1. β-Sn [I4₁/amd, #141], -1% biaxial strain parallel to (001): PBEsol lattice constant a 5.770 Å, lattice constant c 3.182 Å, density 7.442 g/cm³, mean distance to the nearest neighbour 2.993 Å, shortest distance from Sn to its first shell of neighbours 2.993 Å, longest distance from Sn to its first shell of neighbours 3.182 Å; vs expt.: unstrained Sn (white tin, I41/amd): density 7.29 g/cm³ (288 K); unstrained Sn (β (white tin, tetragonal), I41/amd): a = 5.832, c = 3.181 Å (298 K)
2. orthorhombic KSrMnO₃ [Cmce, #64]: PBE+U lattice constant a 5.700 Å, lattice constant b 11.46 Å, lattice constant c 12.37 Å
3. rhombohedral ordered ScIn₀.₅Al₀.₅O₃ [R3, #146], +1% biaxial strain parallel to (0001): PBE lattice constant a 5.320 Å, lattice constant c 14.06 Å, density 4.738 g/cm³, mean distance to the nearest neighbour 2.006 Å, shortest distance from Al to its first shell of neighbours 1.931 Å, longest distance from Al to its first shell of neighbours 2.011 Å
4. trigonal CuSbTe₂ [P3m1, #156]: PBEsol lattice constant a 4.253 Å, lattice constant c 7.768 Å, density 6.012 g/cm³, mean distance to the nearest neighbour 2.640 Å